DFT results

- SiO₂(101) surface (α-cristobalite) bearing 4.9 OH/nm² as single silanols, reaction O-Si(nPr)(OMe)2* + H → O-Si(OMe)2* + C3H8 (ligand's removal by a hydrogen atom; following O-H* + Si(nPr)(OMe)3 → O-Si(nPr)(OMe)2* + MeOH; the grafted Si is bonded to one O of the surface), surface cell area 1.63 nm²: ωB97M-V//r²SCAN+rVV10 (remark: not checked against measurements) forward reaction barrier from the adsorbed state 1.46 eV, ΔE‡ measured from the infinitely separated reactants 1.50 eV, energy barrier of the reverse surface reaction, from adsorbed products 1.99 eV, overall barrier height, largest energy difference between any state and a later, higher one, counting desorption 1.50 eV
- 2×1-reconstructed clean Si(001), reaction PH3(g) → PH2* + H* (dissociative adsorption) at facing atoms of two dimer rows (bare Si and bare Si), surface cell area 2.36 nm²: RPBE//r²SCAN+rVV10 (remark: r2SCAN+rVV10 missed its lab check on barriers; a state with two lone dangling bonds may have a lower, spin-polarized form) forward reaction barrier from the adsorbed state 0.40 eV, ΔE‡ measured from the infinitely separated reactants -0.31 eV, Ea,rev 1.06 eV